Formula  Symmetry  Case  Theory  Remark  Result
L12 TiPd3  Pm-3m  -  HISS  -  wavenumber of the lowest-lying optical phonon at the Brillouin zone centre (negative if imaginary) 124.6 cm⁻¹
monoclinic Cs$_{2}$SrMg$_{2}$S$_{4}$  C2/m, monoclinic  ε$_{biax}$ = +1.6% in the (001) plane  hybrid DFT (HSE06)  -  wavenumber of the lowest-lying optical phonon at the Brillouin zone centre (negative if imaginary) 33.89 cm⁻¹
BaLaNi2Sb2  P-3m1  -  DFT (PBEsol)  -  wavenumber of the lowest-lying optical phonon at the Brillouin zone centre (negative if imaginary) 56.63 cm⁻¹
alpha-Ti  P63/mmc  +1.5% shear strain between [11-20] and [1-100]  GFN1-xTB (tight binding)  -  wavenumber of the lowest-lying optical phonon at the Brillouin zone centre (negative if imaginary) 151.7 cm⁻¹
monoclinic La$_{6}$AsP$_{3}$Se$_{2}$  C2, monoclinic  -  PET-OMat-S (machine-learned potential)  -  wavenumber of the lowest-lying optical phonon at the Brillouin zone centre (negative if imaginary) 85.67 cm⁻¹
Ba2Ca2Sb2O  I4/mmm  -  DFT (r2SCAN)  -  wavenumber of the lowest-lying optical phonon at the Brillouin zone centre (negative if imaginary) 61.60 cm⁻¹; mean phonon thermal conductivity κ$_{ph}$ at a temperature of 300 K 3.039 W m-1 K-1; phonon thermal conductivity perpendicular to the c-axis at room temperature 3.832 W m-1 K-1; isotropic average of the lattice thermal conductivity tensor at room temperature in the absence of isotopic disorder 3.058 W m-1 K-1
tetragonal Rb$_{2}$CdBr$_{4}$  I4/mmm, tetragonal  in the unit cell of Rb$_{2}$CrBr$_{4}$  MACE-MPA-0 (machine-learned potential)  -  wavenumber of the lowest-lying optical phonon at the Brillouin zone centre (negative if imaginary) 23.44 cm⁻¹
cubic MnCoNiMg  F$\bar{4}$3m, cubic  -  PET-OMat-S (machine-learned potential)  -  wavenumber of the lowest-lying optical phonon at the Brillouin zone centre (negative if imaginary) 194.1 cm⁻¹
tetragonal LaZnIn$_{2}$  P4/mmm, tetragonal  -  PET-OMat-S (machine-learned potential)  -  wavenumber of the lowest-lying optical phonon at the Brillouin zone centre (negative if imaginary) 41.39 cm⁻¹
Cd3Nb2O8  C2/m  -  DFT (PBEsol)  -  wavenumber of the lowest-lying optical phonon at the Brillouin zone centre (negative if imaginary) 53.13 cm⁻¹; mean clamped-ion dielectric constant 4.297; long-wavelength refractive index n$_{∞}$ averaged over polarisation directions 2.073
tetragonal EuPtAgGe$_{2}$  I$\bar{4}$m2, tetragonal  -  hybrid DFT (HSE06)  not the ground state  wavenumber of the lowest-lying optical phonon at the Brillouin zone centre (negative if imaginary) 41.08 cm⁻¹
monoclinic LaYMo$_{2}$N$_{6}$  Pm, monoclinic  +2.4% axial strain in the [001] direction  DFT (PBEsol)  -  wavenumber of the lowest-lying optical phonon at the Brillouin zone centre (negative if imaginary) 53.04 cm⁻¹
orthorhombic RbHS  Cmcm, orthorhombic  3 GPa, Ama2 starting geometry  DFT (r2SCAN)  -  wavenumber of the lowest-lying optical phonon at the Brillouin zone centre (negative if imaginary) 53.91 cm⁻¹; mean clamped-ion dielectric constant 3.058; long-wavelength refractive index n$_{∞}$ averaged over polarisation directions 1.749
tetragonal Au$_{2}$CuSbSe$_{4}$  I$\bar{4}$2m, tetragonal  at 1.5 GPa  MACE-MPA-0 (machine-learned potential)  -  wavenumber of the lowest-lying optical phonon at the Brillouin zone centre (negative if imaginary) 10.39 cm⁻¹
galena (PbS)  -  +4.5% shear deformation between [110] and [001]  DFT (LDA)  -  wavenumber of the lowest-lying optical phonon at the Brillouin zone centre (negative if imaginary) 63.61 cm⁻¹
tetragonal BeHg$_{4}$S$_{5}$  I$\bar{4}$, tetragonal  -  DFT (r2SCAN)  -  wavenumber of the lowest-lying optical phonon at the Brillouin zone centre (negative if imaginary) 27.92 cm⁻¹